First-principles data

[DFT (PBEsol)] V5NbC2N4 in Amm2, #38 (remark: without LO-TO splitting): highest Γ-point phonon frequency = 787 cm-1
[DFT (r2SCAN)] LaPtCu2 in R3m (remark: without LO-TO splitting): highest Γ-point phonon frequency = 221 cm-1
[hybrid DFT (HSE06)] Ge3Sn2C3 in Fmm2 (remark: without LO-TO splitting): highest Γ-point phonon frequency = 636 cm-1
[rVV10] In4BiSb3 in I4mm, #107 (remark: without LO-TO splitting): highest Γ-point phonon frequency = 135 cm-1